{"formula": "LiInS2", "sg": "P3m1", "xc": "LDA", "electron effective mass [electron masses]": 0.16}